Q: What does r²SCAN give for Y on Nb's site in amorphous Ni60Nb40 (mean over sites) (remark: this method missed its lab check; a learned potential made the glass; only 1 site gave a value; sites were chosen for an easy hop of the host's atom)?
A: The ΔEa vs Nb self-diffusion, vacancy hop (barrier difference − binding) is -0.92 eV.

Q: What does r²SCAN+rVV10 give for a near-interface Si dangling bond backed by three O, SiO2 on Si0.5Ge0.5(001) strained to Si (3.6 Å into the amorphous SiO2 from interface 2, total charge 0, reaction: Si-H + H′2 → Si-H′ + HH′) (remark: one path at one site in one model; an end point may not be fully relaxed; the path dips below its end; the same calculation in HSE06 missed its lab check)?
A: The reverse reaction barrier is 2.55 eV and the energy difference between final and initial states, E_f − Ei is -0.21 eV.

Task: estimate the r²SCAN result for a Zn atom (bonded to 5 O at 1.99 to 2.36 Å) in amorphous In-Zn oxide (In:Zn = 1:1) (defect-free, quenched sample 5) (remark: such values missed their lab check; a learned potential made the glass).
Answer: ⁶⁷Zn C_Q 20.3 MHz and asymmetry parameter of the nuclear quadrupole interaction 0.04

Q: What does HSE06 ΔSCF on r²SCAN+rVV10 geometries give for an N atom (bonded to 2 C and Hf) of intact adsorbed HfCp(NMe2)3 on clean (001) face of HfO2 in the monoclinic phase (coverage 0.95 × 10¹⁴ cm⁻²) (remark: not checked against measurements; the surface is metastable, as it has a lower form; partly dissociated, with a bond stretched by over 18%; a bond of the surface opens)?
A: The N 1s CLS referenced to N bonded to 2 C and Hf in free CpHf(NMe2)3, average of 3 like atoms is -0.28 eV.

Q: What does rev-vdW-DF2 give for an ordered monolayer of the phosphonic acid C12H11O3P (R-PO(OH)2 → RPO3H* + H*, R = biphenyl-4-yl, H* on a surface anion) on wurtzite ZnO, clean (10-10) surface (3.98 molecules/nm², 2 per cell) (remark: this kind of calculation missed its lab check; protons moved, so the layer isn't quite the equation's product)?
A: The monolayer height, measured from the uncoated surface's highest atom to the molecules' highest atom with H omitted is 10.8 Å.

Task: estimate the ωB97M-V/SMD//B3LYP-D4 result for the aqueous cleavage of the Si-O bond of Si(OH)2-O in the ring Si(OH)2O(SiH2O)3 (a cluster model of SiO2) by F⁻ with NH4⁺ (3 further explicit waters, etchant at 1 mol/L, its parts already together, associative path) (remark: this method missed its lab check).
Answer: gas-phase electronic energy term in the Gibbs free energy barrier ΔG‡ at 25 °C -52.4 kJ/mol, contribution of implicit solvation to the free energy of activation at 25 °C 32.7 kJ/mol, ΔZPE‡ at 25 °C 16.1 kJ/mol, ΔH_therm contribution to ΔG‡(25 °C) -4.4 kJ/mol and −TΔS‡ at 25 °C 67.5 kJ/mol

Task: estimate the r²SCAN+rVV10 result for the etch step (*O)Si(OH)3 + H2O(g) → *OH + Si(OH)4(g) (H2O breaking the last Si-O back bond, with a neighbouring group of the surface as the proton's relay; once the site has reacted with 2 H2O) on α-quartz SiO2(10-10) with 7.6 vicinal silanols per nm² (1.31 nm² slab model).
Answer: Si-O distance at the transition state (a bond that the reaction forms) 1.84 Å, O-H bond length at the saddle point, shorter of two new bonds 1.03 Å, O-H distance at the TS (longer of the two bonds formed) 1.20 Å, O-H distance at the TS (shorter of the two bonds cleaved) 1.20 Å, transition-state O-H bond length, longer of the two bonds broken 1.58 Å and scissile Si–O bond length in the transition structure 1.86 Å

Q: What does PBEsol ΔSCF on r²SCAN+rVV10 geometries give for a C atom (bonded to 3 H and Si; one of 3 alike) of intact adsorbed SiHMe3 on bare monoclinic ZrO2(-111) (coverage 0.75 per nm²) (remark: its lab check passed, but had no case like this; at best metastable, as a reacted form is lower)?
A: The C 1s core ionization energy (relative to the vacuum level of the surface with no adsorbate, calibrated using one experimental peak) is 289.70 eV.

Task: estimate the rev-vdW-DF2 result for the reaction AlH(Cp)* → Al(Cp)* + H* on Al/Cu-terminated θ-CuAl2(101) (remark: this method missed its lab check; no saddle, as the path falls straight to the products).
Answer: activation energy along the proposed path, from the adsorbed reactant 0.20 eV

Task: estimate the HSE06 result for C on O's site next to Zn on Al's site in alpha-Al2O3 (R-3c) (charge +2, spin 1/2, about C1 symmetry, nucleus: Zn with 3 O at 1.85 to 2.13 Å and 1 C at 2.11 Å, part of the defect, 2.11 Å from the atom with the most spin).
Answer: ⁶⁷Zn electric quadrupole coupling e²qQ/h -29.4 MHz, nuclear quadrupole coupling asymmetry η 0.84, spin-up minus spin-down electron count in the atom's Voronoi cell 0.047 electrons, s-orbital spin population in the atom's PAW sphere 0.011 electrons, net p-electron spin within the atom's projector augmented-wave sphere 0.018 electrons and integrated d spin density inside the atomic PAW sphere 0.012 electrons

Q: What does LC-ωPBE-D3(BJ)/SMD//B3LYP-D4 give for the aqueous cleavage of the Si-H bond of SiH(GeH3)2-H (a cluster model of SiGe) by acid hydrolysis with H3O⁺ (3 further explicit waters, etchant at 1 mol/L, direct path with no adduct) (remark: this method missed its lab check; probably too high, as the hydronium must stay beside the bond)?
A: The ΔG(separated reactants → reactant complex) at 25 °C is 32.1 kJ/mol, the ΔG(separated reactants → TS) at 25 °C for Si–H rupture accompanied by Si–O formation and 3 H transfers is 134.2 kJ/mol and the Gibbs energy ΔG of the post-reactive complex relative to the reactants at infinite separation (25 °C) is -7.4 kJ/mol.

Task: estimate the r²SCAN with HSE06 band edges result for Ar at an interstitial site in corundum-type Ga2O3 (remark: the carriers may be the host's own; a lower state may be missing; the guest may have taken a host atom's site).
Answer: highest stable defect charge state 4 e

Q: What does G0W0@ωB97X-D3(BJ)//ωB97X-D3(BJ) give for gaseous Co(allyl)(CO) (name: (allyl)(carbonyl)cobalt) (remark: not checked against measurements)?
A: The ionisation energy of occupied level 1, counted from the highest, degenerate levels grouped is 7.0 eV, the ionisation energy of occupied level 2, counted from the highest, degenerate levels grouped is 8.0 eV, the ionisation energy of occupied level 3, counted from the highest, degenerate levels grouped is 8.2 eV, the ionisation energy of occupied level 4, counted from the highest, degenerate levels grouped is 8.2 eV, the ionisation energy of occupied level 5, counted from the highest, degenerate levels grouped is 9.4 eV and the ionisation energy of occupied level 6, counted from the highest, degenerate levels grouped is 9.6 eV.

Task: estimate the RPBE at r²SCAN's lattice result for a N–N defect pair (N_O–N_O) in quartz-type GeO2 (charge +1, C1 symmetry, local vibrational mode: the highest of 5, mainly a stretch of N-N) (remark: its lab check passed, but had no case like this).
Answer: harmonic vibrational frequency 1134 1/cm

Q: What does LDA give for the polar Pca2₁ phase of ZrO2 with 12.5 cat.% Ce (epitaxial constraint: polar phase (111), biaxial strain -2%, orientation of lowest energy for this phase, 1 SQS, Zr28Ce4O64) (remark: not checked against measurements)?
A: The shortest pseudocubic lattice parameter is 5.048 Å, the intermediate pseudocubic lattice constant is 5.073 Å and the longest edge of the pseudocubic cell is 5.191 Å.

Task: estimate the LAK on r²SCAN geometries result for a Ga atom (with a share of the trapped electrons; neighbours O at 1.86, 1.92 and 1.99 Å; nearest metal Ga at 2.47 Å; 1.73 Å from the defect) at an O vacancy (charge 0; the missing O was bonded to 3 Ga; nearest metals Ga at 1.5 Å, Ga at 1.7 Å, Ga at 2.5 Å, Ga at 3.3 Å and Ga at 3.5 Å) in a-In–Ga–Zn–O with cation ratio In:Ga:Zn = 1:4:1 (remark: such values missed their lab check; a learned potential made the glass; the sign means little, as η is near 1).
Answer: ⁷¹Ga NMR quadrupolar coupling parameter C_Q -27.6 MHz and asymmetry parameter of the nuclear quadrupole interaction 0.89